First-principles data

Crystal  System  Theory  Remark  Result
hydroxylated monoclinic HfO2(-111) slab with a terminal OH density of 2.3 nm⁻² and a bridging OH density of 2.3 nm⁻²  reaction O-H* + HfCl4 → O-HfCl3* + HCl at a full inhibitor layer of butanethiol (bound by BuSH + OH* → C4H9S* + H2O; 3.8 per nm²), less one molecule per cell,, 1.31 nm² surface unit cell  r2SCAN+rVV10  not checked against measurements; from a constrained structure, not a true saddle  TS energy relative to separated reactants -1.35 eV; reaction barrier from the adsorbed state 0.70 eV; increase in TS energy caused by the inhibitor, relative to the uninhibited surface, each at its best site 1.13 eV
clean (0001) surface of ruthenium  tetrakis(dimethylamido)hafnium adsorbed on a full inhibitor layer of 1-hexene (bound by BuCHCH2 → C6H11* + ½ H2; 4.4 per nm²), 1.57 nm² surface unit cell  rev-vdW-DF2//r2SCAN+rVV10  not checked against measurements  adsorption energy for molecular (undissociated) adsorption, negative if favorable -0.58 eV
pristine (100) surface of TiN  reaction Ru(tmm)(CO)3 → Ru(tmm)(CO)2* + CO* (Ru(tmm)(CO)3 = tricarbonyl(trimethylenemethane)ruthenium) at a full inhibitor layer of 2,2,6,6-tetramethyl-3,5-heptanedione (enol) (bound by Hthd → C11H19O2* + ½ H2; 1.7 per nm²), 1.78 nm² surface unit cell  rev-vdW-DF2//r2SCAN+rVV10  not checked against measurements; from a constrained structure, not a true saddle  TS energy relative to separated reactants 0.86 eV; reaction barrier from the adsorbed state 1.24 eV; increase in TS energy caused by the inhibitor, relative to the uninhibited surface, each at its best site 1.16 eV
methylated amorphous SiO2 (a model of SiOCH), with 2.8 Si-CH3 and 1.4 OH per nm², carrying the product of O-H* + CoCp2 → O-Co(C5H5)* + CpH  reaction Co(C5H5)* + H2 → CoH(C5H5)* + H* (with that H on an atom that held the fragment), at a gas pressure of 10 Pa, in a 1.45 nm² simulation cell  transition-state theory on rev-vdW-DF2//r2SCAN+rVV10  not checked against measurements; a spin crossing wasn't calculated; one patch of a glass that a learned potential made; the precursor's own reaction is doubtful; the slab may have a lower form; with estimated vibrations  log10 of the surface reaction rate constant relative to the adsorbed state, k in s⁻¹, T = 250 °C 5.8
clean (110) surface of tungsten  reaction AlMe3 → AlMe2* + Me* (AlMe3 = trimethylaluminium) at a full inhibitor layer of aniline (bound by aniline → C6H6N* + ½ H2; 2.7 per nm²), less one molecule per cell,, 1.48 nm² surface unit cell  optB88-vdW//r2SCAN+rVV10  not checked against measurements  TS energy relative to separated reactants -1.62 eV; reaction barrier from the adsorbed state 0.10 eV; reaction energy with the products still adsorbed, referenced to the separated reactants -1.84 eV
clean (110) surface of copper  HfCl4 adsorbed on a full inhibitor layer of butanethiol (bound by BuSH → C4H9S* + ½ H2; 5.6 per nm²), less one molecule per cell,, 1.08 nm² surface unit cell  transition-state theory on rev-vdW-DF2//r2SCAN+rVV10  not checked against measurements; with estimated vibrations  log10 of the first-order rate constant for molecular desorption in s⁻¹ at 150 °C 12.9